With r²SCAN, we obtain for Sc2Ru5B4 (space group Pbam, #55) a maximum ρλ over the transport axes of 74.0 ×10⁻¹⁶ Ω m².
With r²SCAN, we obtain for Fe3Pd6Cu2 (space group C2/m, #12) a calculated energy band gap of 0.00 eV.
Calculations on SrFe3Si2 (space group P6_3/mmc, #194) with r²SCAN yield a density of states at the Fermi level of 0.46 per eV per atom.
Calculations on BaMnSbF (space group P4/nmm) with r²SCAN+rVV10 yield a Mn quadrupolar coupling magnitude of 8.92 MHz, a highest zero-field quadrupole resonance frequency of the Mn nuclei of 2.67 MHz, a V_zz(Sb) of -3.46 ×10²¹ V/m², an EFG asymmetry (Sb) of 0.00, a Sb quadrupolar coupling magnitude of 45.4 MHz and a highest zero-field quadrupole resonance frequency of the Sb nuclei of 13.6 MHz.
Calculations on Y2Rh4Ge3 (space group Cmce, #64) with r²SCAN yield a Rh–Ge nearest-neighbor distance of 2.49 Å and an Y–Rh nearest-neighbor distance of 2.89 Å.
With r²SCAN+U+rVV10, we obtain for CoSb2F12 (space group P-1, #2) an effective mass of electrons of 0.77 m₀.
Calculations on Zr9VO20 (space group P1, #1) with r²SCAN+U yield a shear modulus of 56.7 GPa, a tensile modulus of 150 GPa, a Poisson coefficient of 0.33, a density of 5.69 g/cc, a bulk modulus of 125 GPa and an elastic anisotropy (universal index) of 5.3.
With r²SCAN+U, we obtain for Cs3VF6 (space group P2_1/c, #14) a Cs 5p orbital occupancy per atom of 5.9, an occupied Cs 5p band centre relative to the VBM of -8.20 eV, a V 3d orbital occupancy per atom of 2.9, an occupied V 3d band centre relative to the VBM of -2.29 eV, a F 2p orbital occupancy per atom of 5.7 and an occupied F 2p band centre relative to the VBM of -4.43 eV.
With r²SCAN, we obtain for Y2PtAuAl4 (space group Amm2, #38) an interband ε_2 at 0.5 eV of 21, an interband ε_2 at 0.75 eV of 17, an interband ε_2 at 1 eV of 18, an interband ε_2 at 1.25 eV of 24, an interband ε_2 at 1.5 eV of 27 and an interband ε_2 at 2 eV of 25.
With r²SCAN, we obtain for Y2PdIn8 (space group P4/mmm, #123) a V_zz(Y) of -0.34 ×10²¹ V/m² and an EFG asymmetry (Y) of 0.00.
With r²SCAN+rVV10, we obtain for LiCl2 (space group P-1, #2) a splitting of the top two valence bands of 0.04 eV.
Calculations on KPd2Se3 (space group R-3m, #166) with r²SCAN+rVV10 yield a m_h (∥ ab) of 1.8 m₀ and an effective hole mass along the crystallographic c axis of 1.7 m₀.
Calculations on Hf3Pd7 (space group C2/m) with r²SCAN yield an unscreened Drude plasma energy of 2.63 eV, a minimum unscreened ħω_p over polarizations of 1.48 eV, a lowest plasmon frequency of 10.23 eV, a solar-weighted absorptance of an optically thick sample of 48 %, a luminous transmittance of a 10 nm thick film of 22 % and a width of the hyperbolic frequency range of 0.00 eV.
Calculations on HfRhCu2 (space group I4/mmm) with r²SCAN yield an optical dielectric constant (real part, 633 nm) of 19 and an absorptive part ε_2 of the complex permittivity for 633 nm light of 19.
With r²SCAN, we obtain for BaCo2Sn8 (space group Cccm, #66) a V_zz(Ba) of 5.10 ×10²¹ V/m², an EFG asymmetry (Ba) of 0.20, a Ba quadrupolar coupling magnitude of 29.1 MHz, a highest zero-field quadrupole resonance frequency of the Ba nuclei of 14.7 MHz, a V_zz(Co) of 1.83 ×10²¹ V/m² and an EFG asymmetry (Co) of 0.69.
With r²SCAN, we obtain for Ti4C2O (space group C2/m, #12) a volume of 11.3 Å^3/atom.
Calculations on SrBiO3 (space group R-3, #148) with r²SCAN yield a density of states at the Fermi level of 0.073 per eV per atom.
With r²SCAN+rVV10, we obtain for CsRbNaI3 (space group P2_1/m, #11) a calculated E_g^dir (with SOC) of 3.80 eV.
Calculations on Ca2MnAl2Si3O12(OH) (space group P2_1/m, #11) with r²SCAN+U yield a C44 of 32.8 GPa, a C55 of 57.8 GPa, a C66 of 70.8 GPa, a C15 of 0.9 GPa, a C25 of 7.9 GPa and a C35 of -0.2 GPa.
Calculations on Fe4Ni (space group I4/m, #87) with r²SCAN yield a magnetisation μ_0M of 2.40 T and a spin polarisation at the Fermi level of -57 %. Measurements on Fe0.8Ni0.2 (alloy) find a saturation moment per atom of 2.22 μB.
With HSE, we obtain for LiInTeS4 (space group Imma, #74) a calculated minimum direct band gap of 1.80 eV, a calculated energy gap including spin-orbit interaction of 1.24 eV and a calculated E_g^dir (with SOC) of 1.74 eV.
With r²SCAN+rVV10, we obtain for Cs2GaNpBr6 (space group C2/m, #12) an abs(m_spin) on Np (SOC) of 3.62 μB and a net spin moment μ_S from a spin-orbit calculation of 3.88 μB per formula unit.
With r²SCAN, we obtain for La6Mg23 (space group Fm-3m, #225) an interband ε_2 at 3 eV of 11 and an interband ε_2 at 5 eV of 2.7.
Calculations on ZrAl3-type MnPd3 with r²SCAN yield a bulk modulus K of 162 GPa.